{"formula": "OH-terminated m-HfO2(-111) (terminal OH: 2.3 nm⁻², bridging OH: 2.3 nm⁻²)", "case": "surface Hf atom (bonded to 6 O, and to N of the adsorbate; 1.8 Å below the adsorbate-free surface's top heavy atom; one of 2 alike) beside the adsorbed product of the step O-Hf(NMe2)3* + O3 → O-Hf(NMe2)2(NMeCH2-OOOH)* (earlier: Hf(NMe2)4 binds at O-H and loses NMe2 as HNMe2), coverage 0.76 per nm²", "xc": "HSE06 ΔSCF on r2SCAN+rVV10 geometries", "remark": "its lab check passed, but had no case like this; the product may have lower forms; less sure for a transition metal in a compound", "XPS chemical shift of Hf 4f7/2 from the substrate component [eV]": 0.07}